Relaxed structures from a DFT study of these cases:
- C on Si's site with added F near the interface of SiO2 on the polar faces of 4H-SiC
- C on Si's site near the interface of SiO2 on the polar faces of 4H-SiC

They can include metastable forms and reference structures, such as a clean host or a free molecule. Learned potentials proposed many of the starting structures, and made any amorphous part.

A periodic cell (C91H8O63Si120), relaxed in r2SCAN:
282
Lattice="11.0972 0 0 -0.4268 11.089 0 -0.8096 0.6209 25.9901" pbc="T T T"
C 4.057 4.632 0.494
C 4.931 1.629 0.636
C 3.173 7.622 0.624
C 10.854 0.108 0.749
C 7.962 1.037 0.725
C 1.89 2.374 0.741
C 0.972 5.298 0.711
C 6.158 6.861 0.689
C 8.279 9.028 0.688
C 10.015 3.047 0.767
C 7.031 3.886 0.761
C 9.184 6.065 0.795
C 0.187 8.291 0.786
C 5.305 9.812 0.78
C 2.32 10.555 0.752
Si 3.626 2.893 1.224
Si 2.752 5.85 1.164
Si 6.594 2.17 1.331
Si 5.733 5.126 1.276
Si 7.855 7.323 1.331
Si 4.881 8.081 1.331
Si 1.898 8.814 1.339
Si 7.035 10.316 1.266
Si 1.462 0.657 1.369
Si 0.61 3.572 1.359
Si 8.738 4.314 1.369
Si -0.223 6.588 1.41
Si 9.985 9.498 1.367
Si 4.035 11.038 1.357
Si 9.637 1.36 1.477
C 2.744 5.841 3.124
C 6.59 2.144 3.216
C 3.621 2.893 3.154
C 0.628 3.599 3.235
C 8.736 4.356 3.245
C 5.716 5.107 3.171
C 7.879 7.325 3.209
C 4.883 8.068 3.219
C 1.907 8.799 3.232
C 7.036 10.306 3.192
C 4.036 11.03 3.238
C 1.471 0.664 3.252
C 9.608 1.38 3.311
C -0.22 6.579 3.26
C 10.003 9.519 3.251
Si 5.311 3.383 3.83
Si 2.343 4.12 3.813
Si 10.469 4.848 3.843
Si 7.42 5.609 3.808
Si 4.442 6.338 3.82
Si 6.599 8.564 3.844
Si 6.172 0.423 3.857
Si 3.187 1.174 3.852
Si 0.213 1.893 3.909
Si 8.297 2.615 3.853
Si 1.487 7.069 3.855
Si 9.582 7.801 3.874
Si 3.609 9.3 3.865
Si 0.621 10.023 3.876
Si 8.73 10.748 3.893
C 8.294 2.608 5.732
C 5.316 3.377 5.736
C 2.347 4.12 5.729
C 10.48 4.856 5.704
C 7.408 5.621 5.681
C 4.44 6.341 5.727
C 6.173 0.413 5.754
C 3.188 1.168 5.758
C 0.204 1.895 5.788
C 1.469 7.069 5.767
C 9.584 7.808 5.757
C 6.606 8.553 5.761
C 3.611 9.294 5.762
C 0.625 10.028 5.772
C 8.729 10.756 5.777
Si 8.728 4.375 6.155
Si 1.486 0.666 6.404
Si 9.586 1.398 6.387
Si 6.588 2.137 6.377
Si 3.618 2.888 6.386
Si 0.646 3.624 6.377
Si 5.716 5.11 6.356
Si 2.744 5.842 6.386
Si -0.254 6.575 6.397
Si 7.892 7.31 6.39
Si 4.892 8.058 6.378
Si 1.907 8.793 6.394
Si 10.014 9.531 6.398
Si 7.022 10.276 6.403
Si 4.039 11.018 6.392
C 5.641 5.13 8.247
C 1.49 0.665 8.297
C 9.59 1.371 8.265
C 6.572 2.104 8.266
C 3.635 2.878 8.289
C 0.711 3.608 8.262
Si 8.791 4.631 8.319
C 2.695 5.855 8.286
C -0.366 6.602 8.319
C 7.996 7.289 8.312
C 4.917 8.051 8.274
C 1.909 8.787 8.283
C 10.023 9.54 8.281
C 7.023 10.279 8.295
C 4.034 11.003 8.29
Si 7.883 0.921 8.935
Si 4.881 1.628 8.949
Si 1.951 2.39 8.933
Si 10.181 3.011 8.94
Si 6.808 3.838 8.919
Si 3.974 4.622 8.927
Si 0.989 5.35 8.934
C 9.212 6.348 8.898
Si 6.203 6.811 8.911
Si 3.193 7.56 8.925
Si 0.192 8.306 8.913
Si 8.316 9.054 8.916
Si 5.318 9.776 8.93
Si 2.333 10.511 8.924
Si -0.651 11.251 8.917
C 9.165 6.147 10.515
C 7.881 0.924 10.848
C 1.918 2.403 10.844
C 10.085 3.052 10.787
C 6.932 3.825 10.759
C 4.021 4.61 10.838
C 1.04 5.333 10.838
C 6.165 6.819 10.802
C 3.191 7.563 10.832
C 0.196 8.3 10.8
C 8.301 9.054 10.807
C 5.312 9.778 10.836
C 2.328 10.517 10.813
C -0.661 11.263 10.811
C 4.876 1.636 10.881
Si 8.729 4.346 11.038
Si 1.477 0.67 11.425
Si 5.749 5.091 11.43
Si -0.271 6.564 11.374
Si 7.89 7.299 11.366
Si 1.896 8.796 11.433
Si 10.018 9.54 11.415
Si 9.597 1.403 11.493
Si 6.59 2.147 11.49
Si 3.604 2.896 11.518
Si 0.619 3.611 11.498
Si 2.753 5.841 11.472
Si 4.901 8.053 11.475
Si 7.022 10.279 11.455
Si 4.021 10.988 11.493
C 8.745 4.378 12.782
C 1.477 0.678 13.284
C 5.806 5.087 13.303
C -0.295 6.539 13.282
C 7.907 7.273 13.27
C 1.877 8.796 13.308
C 10.016 9.562 13.284
C 7.021 10.279 13.344
C 6.619 2.174 13.415
C 0.571 3.628 13.441
C 2.777 5.859 13.38
C 4.917 8.053 13.419
C 4.02 10.978 13.416
C 9.583 1.451 13.459
C 3.586 2.92 13.482
Si 10.193 4.802 13.838
Si 7.636 5.447 13.787
Si 8.36 2.899 13.859
Si 1.409 7.072 13.902
Si 9.594 7.816 13.852
Si 0.618 10.045 13.906
Si 6.169 0.422 13.988
Si 3.165 1.146 13.981
Si 0.226 1.875 14.018
Si 5.348 3.414 13.993
Si 4.547 6.303 13.952
Si 6.663 8.523 13.965
Si 3.556 9.214 14.048
Si 8.726 10.777 13.956
Si 2.25 4.195 14.069
C 8.718 4.414 15.121
H 1.225 7.134 15.348
O 9.536 7.935 15.486
O 6.048 0.408 15.603
O 2.962 1.025 15.613
O 5.505 3.629 15.626
O 4.777 6.17 15.584
O 6.99 8.544 15.6
O 0.673 10.212 15.554
O 8.729 10.509 15.586
O 0.433 1.659 15.679
O 2.006 4.473 15.687
O 3.324 8.937 15.666
Si 8.484 8.993 16.143
Si 1.536 0.545 16.243
H 8.696 4.441 16.207
Si 5.182 4.921 16.549
H 10.402 1.743 17.109
Si 2.397 5.133 17.123
O 2.428 6.75 17.11
Si 3.077 8.241 17.127
Si 6.219 0.734 17.161
O 7.444 1.775 17.316
O 3.88 4.58 17.447
O 6.277 5.287 17.675
O 8.748 8.946 17.711
O 4.883 1.443 17.761
O 4.541 8.167 17.798
O 1.229 11.507 17.844
O 6.082 10.395 17.886
O 10.009 1.517 17.964
O 2.094 9.107 18.081
O 1.494 4.574 18.344
Si 8.6 2.147 18.385
O 8.722 3.77 18.51
O 8.949 6.475 18.702
Si 5.575 9.055 18.652
Si 8.387 7.978 18.95
Si 1.478 10.325 18.953
O 6.775 8.055 19.065
Si 4.56 2.207 19.157
O 2.998 2.596 19.291
Si 5.888 5.032 19.271
O 5.498 3.474 19.421
Si 8.707 5.068 19.483
O 0.059 10.014 19.649
Si 1.885 3.694 19.664
O 8.146 1.453 19.778
H 4.839 5.923 19.756
O 4.841 9.542 19.993
O 7.238 5.218 20.148
O 0.534 2.98 20.209
O 2.498 10.667 20.187
O 4.97 1.154 20.305
O 9.048 8.581 20.282
O 9.813 4.862 20.635
Si 4.053 10.757 20.683
Si 10.088 9.693 20.818
O 2.435 4.649 20.885
Si 8.662 1.166 21.277
Si -0.514 3.596 21.296
O 9.246 10.986 21.307
O 9.517 2.475 21.727
O 1.054 6.705 21.748
O -0.229 9.034 22.077
O 7.346 0.93 22.212
Si 1.649 5.253 22.175
O 4.516 10.66 22.234
O 0.408 4.222 22.498
Si 0.195 7.642 22.753
Si 5.62 11.523 23.069
O 9.966 6.796 23.189
O 2.53 5.521 23.506
O 5.22 1.575 23.828
O 1.139 7.917 24.047
O 8.834 4.457 24.085
O 4.098 3.7 24.216
O 9.772 2.03 24.307
O 5.081 5.987 24.305
O 3.934 8.176 24.261
O 6.676 8.248 24.27
O 2.392 10.112 24.331
O 8.708 10.376 24.319
O 6.157 10.655 24.309
O 0.002 11.229 24.325
O 2.619 1.578 24.357
Si 9.592 5.874 24.456
Si 3.676 5.177 24.601
Si 4.07 2.203 24.743
Si 5.321 7.512 24.811
Si 2.442 8.557 24.763
Si 7.317 9.672 24.827
Si 1.5 11.314 24.898
Si 9.636 11.622 24.876
Si 8.8 3.119 25.031
O 7.45 2.133 25.314
O -0.091 5.661 25.27
O 8.549 6.762 25.336
H 1.007 2.999 25.635
H 6.252 4.493 25.656
H -0.636 8.878 25.68
H 4.464 10.442 25.678

A periodic cell (C92FH8O63Si119, charge -1), relaxed in r2SCAN:
283
Lattice="11.0972 0 0 -0.4268 11.089 0 -0.8096 0.6209 25.9901" pbc="T T T"
C 4.046 4.593 0.515
C 4.918 1.583 0.641
C 3.16 7.576 0.642
C 7.95 0.993 0.724
C 1.883 2.324 0.734
C 0.961 5.254 0.723
C 6.147 6.817 0.706
C 8.265 8.98 0.698
C 10.842 0.058 0.752
C 10.005 3.001 0.763
C 7.013 3.84 0.759
C 9.171 6.019 0.804
C 0.174 8.239 0.804
C 5.294 9.765 0.782
C 2.308 10.499 0.762
Si 3.615 2.848 1.233
Si 2.737 5.809 1.192
Si 6.582 2.125 1.337
Si 5.727 5.084 1.302
Si 7.021 10.27 1.276
Si 1.452 0.607 1.373
Si 0.604 3.521 1.354
Si 8.719 4.267 1.366
Si -0.237 6.537 1.435
Si 7.845 7.275 1.357
Si 4.869 8.038 1.35
Si 1.882 8.759 1.368
Si 9.973 9.448 1.38
Si 4.022 10.989 1.365
Si 9.623 1.314 1.478
C 2.727 5.8 3.148
C 1.462 0.611 3.247
C 6.578 2.099 3.217
C 3.613 2.848 3.153
C 0.622 3.542 3.218
C 8.714 4.301 3.229
C 5.718 5.07 3.197
C 7.867 7.274 3.237
C 4.869 8.026 3.231
C 7.02 10.259 3.194
C 4.021 10.981 3.24
C 9.593 1.332 3.306
C -0.243 6.515 3.283
C 1.886 8.738 3.261
C 9.989 9.466 3.26
Si 5.303 3.344 3.838
Si 2.332 4.073 3.816
Si 10.439 4.765 3.83
Si 4.431 6.297 3.842
Si 6.156 0.381 3.861
Si 3.176 1.13 3.855
Si 0.203 1.836 3.898
Si 8.286 2.574 3.862
Si 7.434 5.552 3.859
Si 1.45 7.008 3.917
Si 9.571 7.749 3.906
Si 6.586 8.517 3.866
Si 3.589 9.253 3.889
Si 0.607 9.975 3.891
Si 8.714 10.7 3.894
C 6.153 0.38 5.75
C 8.283 2.561 5.729
C 5.314 3.353 5.734
C 2.34 4.071 5.716
C 10.433 4.708 5.658
C 4.43 6.308 5.736
C 3.179 1.134 5.753
C 0.195 1.828 5.765
C 7.457 5.557 5.753
C 9.572 7.757 5.793
C 6.59 8.514 5.777
C 3.578 9.253 5.776
C 0.605 9.989 5.775
C 8.709 10.706 5.767
C 1.392 6.989 5.858
Si 0.647 3.546 6.347
Si 8.742 4.275 6.312
Si 1.48 0.623 6.404
Si 9.573 1.346 6.371
Si 6.585 2.109 6.366
Si 3.617 2.859 6.38
Si 5.733 5.093 6.361
Si 2.733 5.787 6.421
Si -0.412 6.367 6.424
Si 7.89 7.285 6.449
Si 4.87 8.031 6.394
Si 10.001 9.5 6.407
Si 7.001 10.248 6.404
Si 4.023 10.987 6.397
Si 1.858 8.756 6.454
C 8.966 4.393 8.145
C 9.58 1.371 8.241
C 6.643 2.188 8.243
C 0.692 3.501 8.215
C 5.773 5.138 8.237
C 10.002 5.69 8.247
C 1.499 0.664 8.29
C 3.655 2.876 8.275
C 2.748 5.767 8.286
C 4.902 8.057 8.282
C 1.885 8.869 8.304
C 9.962 9.626 8.272
C 6.986 10.316 8.289
C 4.055 11.047 8.29
C 7.992 7.364 8.356
Si 10.089 3.056 8.808
Si 7.107 3.952 8.797
F 0.801 6.938 8.813
Si 7.883 0.944 8.904
Si 4.932 1.681 8.927
Si 1.961 2.373 8.913
Si 4.058 4.609 8.904
Si 0.858 5.21 8.919
Si 6.23 6.851 8.912
Si 3.154 7.561 8.901
Si 8.274 9.12 8.919
Si 5.299 9.796 8.923
Si 2.345 10.537 8.914
Si -0.647 11.298 8.905
C 9.375 6.812 9.05
Si -0.066 8.359 9.059
C 9.169 6.297 10.535
C 7.013 3.911 10.649
C 10.058 3.136 10.675
C 7.881 0.97 10.816
C 1.923 2.438 10.827
C 4.05 4.638 10.816
C 1.011 5.344 10.835
C 6.165 6.877 10.802
C 3.168 7.595 10.819
C 8.288 9.132 10.817
C 5.303 9.819 10.832
C 2.337 10.571 10.812
C -0.662 11.328 10.805
C 4.901 1.693 10.857
C 0.164 8.389 10.89
Si 8.77 4.479 10.979
Si 1.482 0.714 11.417
Si 9.588 1.482 11.434
Si 6.625 2.228 11.417
Si 5.783 5.135 11.37
Si 2.746 5.863 11.425
Si -0.274 6.62 11.421
Si 7.88 7.383 11.385
Si 1.894 8.852 11.424
Si 7.009 10.34 11.446
Si 3.615 2.937 11.489
Si 0.601 3.64 11.459
Si 4.883 8.094 11.457
Si 9.992 9.623 11.454
Si 4.027 11.044 11.476
C 8.772 4.457 12.734
C 1.478 0.725 13.282
C 5.824 5.129 13.256
C 2.781 5.897 13.348
C -0.283 6.594 13.322
C 7.904 7.34 13.288
C 1.885 8.849 13.309
C 10.005 9.633 13.315
C 7.015 10.341 13.34
C 9.582 1.517 13.422
C 6.633 2.242 13.353
C 0.566 3.664 13.417
C 4.915 8.101 13.41
C 4.024 11.036 13.407
C 3.592 2.966 13.462
Si 8.367 2.966 13.801
Si 10.202 4.852 13.826
Si 7.647 5.503 13.753
Si 5.36 3.465 13.948
Si 4.554 6.341 13.909
Si 1.432 7.121 13.898
Si 9.594 7.877 13.868
Si 0.622 10.095 13.905
Si 6.173 0.496 13.954
Si 3.167 1.198 13.97
Si 0.223 1.921 14.001
Si 2.251 4.238 14.035
Si 6.656 8.584 13.966
Si 3.561 9.268 14.038
Si 8.716 10.85 13.953
C 8.713 4.452 15.082
H 1.283 7.185 15.348
O 4.785 6.197 15.546
O 9.528 8.008 15.503
O 6.057 0.516 15.575
O 2.957 1.085 15.608
O 5.526 3.663 15.588
O 6.978 8.623 15.607
O 0.683 10.254 15.557
O 8.71 10.594 15.592
O 0.418 1.696 15.67
O 2.001 4.518 15.662
O 3.34 8.997 15.665
Si 8.474 9.074 16.142
Si 1.534 0.593 16.233
H 8.677 4.46 16.168
Si 5.191 4.95 16.509
Si 6.218 0.793 17.139
H 10.385 1.758 17.092
Si 2.409 5.168 17.094
O 2.45 6.785 17.106
Si 3.083 8.284 17.111
O 7.438 1.831 17.332
O 3.89 4.602 17.409
O 6.28 5.319 17.645
O 8.749 9.014 17.713
O 1.65 0.454 17.839
O 4.879 1.482 17.759
O 4.543 8.208 17.791
O 6.08 10.441 17.844
O 10.009 1.554 17.962
O 2.095 9.139 18.074
O 1.51 4.619 18.327
Si 8.602 2.183 18.393
O 8.727 3.806 18.524
Si 5.582 9.106 18.623
O 8.954 6.52 18.697
Si 8.391 8.027 18.935
Si 1.481 10.36 18.944
O 6.779 8.103 19.044
Si 4.556 2.252 19.151
Si 5.882 5.078 19.238
O 2.992 2.634 19.282
O 5.49 3.522 19.411
Si 8.701 5.115 19.481
Si 1.881 3.737 19.649
H 4.831 5.973 19.713
O 0.073 10.04 19.666
O 8.156 1.476 19.784
O 4.862 9.605 19.966
O 7.224 5.273 20.127
O 0.52 3.035 20.183
O 2.509 10.706 20.172
O 4.966 1.209 20.31
O 9.045 8.618 20.277
O 9.794 4.903 20.648
Si 4.062 10.803 20.671
Si -1.003 9.712 20.827
O 2.434 4.676 20.882
Si 8.669 1.187 21.284
Si -0.522 3.631 21.288
O 9.261 11.012 21.318
O 9.52 2.502 21.723
O 1.046 6.713 21.758
O -0.245 9.027 22.087
O 7.355 0.943 22.22
Si 1.65 5.264 22.181
O 4.523 10.681 22.22
O 0.408 4.233 22.493
Si 0.175 7.634 22.768
Si 5.628 11.521 23.076
O 9.951 6.776 23.198
O 2.526 5.521 23.516
O 5.223 1.565 23.842
O 8.838 4.419 24.086
O 1.113 7.896 24.066
O 4.04 3.661 24.218
O 9.76 1.979 24.302
O 5.073 5.939 24.321
O 3.916 8.12 24.277
O 6.653 8.21 24.278
O 2.39 10.065 24.34
O 8.699 10.324 24.326
O 6.158 10.622 24.295
O -0.006 11.181 24.331
O 2.615 1.519 24.361
Si 9.583 5.844 24.465
Si 3.658 5.146 24.621
Si 4.053 2.166 24.755
Si 5.308 7.465 24.832
Si 2.428 8.512 24.786
Si 7.302 9.63 24.837
Si 1.492 11.26 24.912
Si 9.626 11.573 24.883
Si 8.796 3.075 25.032
O 7.443 2.09 25.31
O -0.098 5.64 25.274
O 8.534 6.725 25.343
H 1.007 2.943 25.628
H 6.221 4.45 25.655
H -0.644 8.821 25.699
H 4.451 10.392 25.68

A periodic cell (C92FH8O63Si119, charge -1), relaxed in r2SCAN:
283
Lattice="11.0972 0 0 -0.4268 11.089 0 -0.8096 0.6209 25.9901" pbc="T T T"
C 4.031 4.669 0.515
C 3.135 7.654 0.628
C 10.822 0.158 0.745
C 7.93 1.079 0.729
C 4.908 1.663 0.65
C 0.941 5.334 0.728
C 6.122 6.896 0.69
C 8.246 9.064 0.687
C 1.858 2.419 0.759
C 9.984 3.091 0.777
C 7.003 3.926 0.782
C 9.153 6.104 0.804
C 0.153 8.323 0.792
C 5.269 9.846 0.773
C 2.285 10.588 0.761
Si 3.599 2.93 1.241
Si 2.717 5.887 1.19
Si 5.709 5.166 1.304
Si 7.818 7.356 1.335
Si 4.842 8.116 1.332
Si 7 10.358 1.258
Si 1.43 0.698 1.377
Si 6.57 2.211 1.357
Si 0.575 3.615 1.391
Si 8.709 4.356 1.393
Si -0.255 6.619 1.432
Si 1.861 8.843 1.356
Si 9.956 9.546 1.353
Si 4.003 11.071 1.366
Si 9.601 1.407 1.49
C 6.571 2.19 3.241
C 3.594 2.931 3.164
C 5.699 5.149 3.201
C 2.706 5.88 3.152
C 7.832 7.358 3.203
C 4.837 8.101 3.208
C 1.865 8.825 3.248
C 9.971 9.582 3.217
C 7 10.353 3.171
C 4.003 11.063 3.24
C 1.44 0.707 3.252
C 9.57 1.436 3.323
C 0.586 3.649 3.267
C 8.709 4.398 3.264
C -0.265 6.61 3.281
Si 2.312 4.155 3.836
Si 4.411 6.372 3.841
Si 9.538 7.871 3.824
Si 6.549 8.613 3.815
Si 6.14 0.466 3.861
Si 3.158 1.21 3.859
Si 0.18 1.931 3.922
Si 8.274 2.683 3.912
Si 5.285 3.423 3.851
Si 10.412 4.887 3.91
Si 7.415 5.635 3.861
Si 1.43 7.097 3.914
Si 3.569 9.331 3.876
Si 0.588 10.065 3.875
Si 8.691 10.798 3.879
C 9.501 7.931 5.649
C 6.14 0.457 5.749
C 5.3 3.414 5.746
C 2.322 4.137 5.738
C 4.41 6.365 5.738
C 6.533 8.619 5.701
C 3.167 1.197 5.757
C 0.177 1.929 5.791
C 8.28 2.692 5.801
C 10.41 4.888 5.795
C 7.434 5.649 5.752
C 3.564 9.317 5.765
C 0.592 10.071 5.76
C 8.682 10.818 5.753
C 1.369 7.082 5.854
Si 7.833 7.416 6.303
Si 1.465 0.698 6.405
Si 9.557 1.438 6.397
Si 6.574 2.173 6.391
Si 3.605 2.913 6.395
Si 0.626 3.653 6.392
Si 5.724 5.144 6.369
Si 2.713 5.843 6.441
Si 10.597 6.66 6.415
Si 4.856 8.087 6.369
Si 1.853 8.82 6.427
Si 9.972 9.609 6.366
Si 6.983 10.318 6.382
Si 4.013 11.04 6.393
Si 8.726 4.422 6.456
C 8.079 7.435 8.134
C 5.806 5.113 8.244
C 9.652 6.89 8.225
C 9.984 9.668 8.241
C 1.501 0.679 8.292
C 9.579 1.403 8.264
C 6.614 2.159 8.27
C 3.658 2.874 8.292
C 0.673 3.542 8.253
C 2.816 5.743 8.308
C 4.946 8.048 8.257
C 1.869 8.823 8.287
C 6.992 10.322 8.271
C 4.041 11.021 8.287
C 8.857 4.412 8.359
F 0.828 6.77 8.675
Si 6.317 6.822 8.848
Si -0.219 0.222 8.905
Si 7.885 0.933 8.914
Si 4.918 1.646 8.941
Si 1.962 2.377 8.93
Si 10.069 3.08 8.873
Si 7.077 3.889 8.865
Si 4.105 4.595 8.919
Si 3.196 7.521 8.895
Si -0.045 8.291 8.894
Si 8.308 9.128 8.856
Si 5.314 9.778 8.907
Si 2.329 10.51 8.908
C 9.696 5.641 9.05
Si 0.956 5.157 9.07
C 9.265 5.96 10.548
C 10.098 3.032 10.74
C 7.02 3.812 10.713
C 6.216 6.799 10.749
C 7.902 0.894 10.829
C 1.946 2.373 10.845
C 4.091 4.575 10.835
C 3.208 7.526 10.81
C 0.165 8.251 10.786
C 8.322 9.026 10.757
C 5.327 9.756 10.814
C 2.343 10.493 10.802
C -0.641 11.245 10.804
C 4.908 1.617 10.873
C 1.098 5.26 10.913
Si 8.779 4.284 11.12
Si 7.962 7.231 11.269
Si 1.499 0.64 11.416
Si 5.818 5.068 11.388
Si -0.238 6.491 11.41
Si 4.931 8.021 11.427
Si 1.896 8.757 11.383
Si 10.026 9.513 11.397
Si 7.041 10.243 11.423
Si 9.614 1.381 11.464
Si 6.631 2.131 11.458
Si 3.639 2.872 11.505
Si 0.635 3.556 11.514
Si 2.81 5.799 11.463
Si 4.039 10.963 11.471
C 8.776 4.295 12.845
C 7.957 7.226 13.215
C 1.501 0.641 13.28
C 5.852 5.054 13.277
C -0.255 6.491 13.315
C 1.897 8.756 13.276
C 10.037 9.528 13.272
C 7.045 10.242 13.317
C 6.645 2.14 13.399
C 2.821 5.822 13.378
C 4.949 8.014 13.382
C 4.042 10.943 13.399
C 9.606 1.413 13.452
C 3.615 2.886 13.476
C 0.593 3.576 13.458
Si 7.673 5.411 13.789
Si 9.626 7.777 13.834
Si 8.38 2.844 13.902
Si 10.225 4.755 13.879
Si 4.587 6.267 13.925
Si 1.452 7.036 13.896
Si 6.701 8.476 13.911
Si 0.644 10.004 13.885
Si 8.748 10.739 13.933
Si 6.192 0.385 13.961
Si 3.19 1.11 13.967
Si 0.246 1.828 14.018
Si 5.379 3.383 13.969
Si 3.582 9.174 14.009
Si 2.281 4.157 14.059
C 8.742 4.384 15.167
H 1.292 7.12 15.343
O 9.557 7.902 15.472
O 0.704 10.164 15.54
O 6.074 0.382 15.583
O 2.985 0.989 15.604
O 5.535 3.599 15.607
O 4.819 6.143 15.564
O 7.012 8.495 15.556
O 3.352 8.901 15.638
O 8.738 10.477 15.569
O 0.444 1.606 15.682
O 2.032 4.441 15.682
Si 8.495 8.957 16.111
Si 1.56 0.5 16.224
H 8.715 4.436 16.252
Si 5.214 4.893 16.525
Si 6.232 0.716 17.137
H 10.416 1.68 17.11
Si 2.43 5.105 17.11
O 2.465 6.72 17.108
Si 3.098 8.218 17.099
O 7.459 1.756 17.302
O 3.914 4.551 17.431
O 4.898 1.432 17.74
O 6.303 5.259 17.662
O 8.748 8.917 17.685
O 4.555 8.159 17.788
O 1.249 11.476 17.83
O 6.09 10.383 17.881
O 10.02 1.489 17.974
O 2.108 9.076 18.06
O 1.527 4.561 18.341
Si 8.608 2.125 18.376
O 8.735 3.746 18.511
Si 5.588 9.041 18.644
O 8.959 6.452 18.691
Si 8.396 7.957 18.928
Si 1.493 10.294 18.935
Si 4.574 2.19 19.14
O 6.785 8.036 19.056
O 3.015 2.586 19.297
Si 5.901 5.01 19.252
O 5.516 3.451 19.414
Si 8.714 5.048 19.475
O 0.071 9.998 19.637
Si 1.901 3.687 19.666
H 4.849 5.9 19.732
O 8.137 1.441 19.769
O 4.863 9.521 19.994
O 7.245 5.202 20.139
O 0.548 2.973 20.204
O 2.513 10.635 20.169
O 4.982 1.13 20.282
O 9.061 8.562 20.258
O 9.819 4.846 20.63
Si 4.065 10.737 20.672
Si 10.089 9.681 20.799
O 2.436 4.644 20.893
Si 8.653 1.153 21.267
Si -0.507 3.58 21.29
O 9.232 10.967 21.284
O 9.525 2.453 21.71
O 1.035 6.693 21.75
O -0.233 9.031 22.064
O 7.335 0.936 22.204
Si 1.64 5.245 22.182
O 4.513 10.661 22.228
O 0.405 4.206 22.497
Si 0.183 7.642 22.752
Si 5.6 11.545 23.065
O 9.946 6.811 23.191
O 2.506 5.521 23.518
O 5.183 1.598 23.805
O 1.125 7.926 24.041
O 8.804 4.495 24.09
O 4.098 3.731 24.24
O 9.725 2.073 24.303
O 5.048 6.025 24.307
O 3.902 8.216 24.265
O 6.642 8.286 24.269
O 2.34 10.139 24.331
O 8.681 10.416 24.321
O 6.135 10.695 24.315
O -0.029 11.287 24.323
O 2.602 1.61 24.372
Si 9.565 5.907 24.471
Si 3.655 5.205 24.624
Si 4.057 2.23 24.757
Si 5.288 7.549 24.818
Si 2.408 8.587 24.772
Si 7.291 9.706 24.833
Si 1.467 11.35 24.91
Si 9.603 11.671 24.878
Si 8.765 3.162 25.044
O 7.406 2.189 25.319
O -0.119 5.699 25.284
O 8.521 6.799 25.343
H 0.966 3.059 25.654
H 6.225 4.535 25.677
H -0.661 8.892 25.687
H 4.418 10.475 25.672
